Calculated properties

Task: estimate the r2SCAN result for CuMg5O6 in C2/m.
Answer: rms vibrational amplitude of O in the a direction at 298 K 0.068 angstrom, square root of the b-axis mean-square displacement of O at 298 K 0.065 angstrom and rms displacement of O along c at 298 K 0.068 angstrom

Task: estimate the r2SCAN result for Mg5CaP4 in P-3m1.
Answer: rms displacement of Ca along c at 298 K 0.091 angstrom, root-mean-square displacement of calcium perpendicular to the c axis at 298 K 0.094 angstrom, rms displacement of Mg along c at 298 K 0.103 angstrom, root-mean-square displacement of magnesium perpendicular to the c axis at 298 K 0.104 angstrom, rms displacement of P along c at 298 K 0.087 angstrom and root-mean-square displacement of phosphorus perpendicular to the c axis at 298 K 0.087 angstrom

Task: estimate the r2SCAN+U result for Fe2YBa3O9 in P3m1.
Answer: rms displacement of O along c at 298 K 0.094 angstrom and root-mean-square displacement of oxygen perpendicular to the c axis at 298 K 0.096 angstrom

Task: estimate the r2SCAN+rVV10 result for InKBr3 in P-3.
Answer: rms displacement of K along c at 298 K 0.238 angstrom, root-mean-square displacement of potassium perpendicular to the c axis at 298 K 0.189 angstrom, rms displacement of In along c at 298 K 0.130 angstrom, root-mean-square displacement of indium perpendicular to the c axis at 298 K 0.168 angstrom, rms displacement of Br along c at 298 K 0.182 angstrom and root-mean-square displacement of bromine perpendicular to the c axis at 298 K 0.174 angstrom